| crystal | symmetry | case | method | remark | minimum stable charge state [e] |
|---|---|---|---|---|---|
| HfZrO4 | P-1 | H on O's site, an ordered alloy, on the 2i site with 1 Hf + 2 Zr + 1 O neighbours at a mean 2.20 Å | DD-RSH-CAM | the carriers may be the host's own; a charge may not be stable; a further charge may be stable; this method missed its lab check | -1 |